Computed values

Task: estimate the HSE result for Nb₈As₃P₅ in Pmm2.
Answer: formation energy -1.06 eV/atom

Q: What does SevenNet-l3i5 (machine-learned potential) give for Ba2VO4 in I4/mmm?
A: The bulk modulus is 77 GPa.

Task: estimate the r²SCAN result for a Ti₆CBi₂(101) slab in I4/mmm (19.4 Å film).
Answer: work function 3.92 eV

Q: What does HSE give for a (001) film of Au2Al (about 11 Å thick, with Zn for the outermost Au)?
A: The work function is 4.01 eV.

Q: What does r²SCAN give for Al substituting for Pt in PtCoO2 in R-3m (1 in 7)?
A: The lattice constant a is 2.817 Å, the lattice constant c is 17.75 Å, the mean distance from the doped site to its 2 nearest neighbours is 1.917 Å and the change in volume per atom is -0.556 %.

Task: estimate the HISS+SOC result for an ultrathin sheet of HfSeHBr in R3m (2 layers).
Answer: computed smallest direct gap 1.848 eV and hole mass (harmonic mean over directions) 0.468 m_e

Task: estimate the r²SCAN result for a Ta₃Ru(110) slab in Fm3̄m (9.0 Å film).
Answer: density of states within about 0.2 eV of the Fermi level 0.909 states/eV per atom

Q: What does BLYP give for a TaNb₂Mo₃(010) slab in Cmmm (9.2 Å film)?
A: The work function is 3.76 eV.

Task: estimate the M08-HX result for P substituting for N (next to 4 Al) in Sc2Al3N5 in Imm2 (1 in 25).
Answer: computed widest gap near the Fermi level 5.152 eV and computed gap between filled and empty levels 5.152 eV

Q: What does r²SCAN+SOC give for a BaHfAs₂(112̄0) slab in R3̄m (8.0 Å film)?
A: The ionization energy is 3.47 eV.

Task: estimate the DFT-LDA result for Zn substituting for Al (10-fold site) in ScV4Al8 in I4/mmm (1 in 16) (remark: doubtful: it includes the strain energy of another functional's geometry).
Answer: substitution energy 0.67 eV

Q: What does r²SCAN give for a neutral vacant indium site (Vac_In) (site 1 of 6) in In₆AlAs₄Sb₃ in R3m (42-atom cell)?
A: The mean outward shift of the defect site's first shell of neighbours is -0.472 Å and the largest shift of a host atom is 0.559 Å.